Calculated properties

Q: What does r2SCAN on HSE06 geometries give for the (H_i–V_B) defect complex in c-boron nitride (charge +1, spin 3/2, about C3v symmetry, nucleus: H with 1 N at 1.03 Å, part of the defect, 2.04 Å from the atom with the most spin) (remark: a state with opposed spins is lower; not HSE06's ground state)?
A: The ¹H Fermi contact coupling is -0.57 MHz, the axial component b of the ¹H hyperfine tensor (with A∥ = a + 2b) is 3.39 MHz and the local spin population from Voronoi analysis is 0.061 electrons.